[rev-vdW-DF2] TiHCl adsorbed on N/Ti-terminated TiN(100): shortest Ti–N bond length between adsorbate and surface = 1.87 angstrom, d_min(Ti_ads-Ti_surf) = 2.87 angstrom, shortest Cl–Ti bond length between adsorbate and surface = 2.66 angstrom, shortest H–Ti bond length between adsorbate and surface = 1.96 angstrom, Ti–Cl bond length in the adsorbate = 2.32 angstrom, Ti–H bond length in the adsorbate = 1.85 angstrom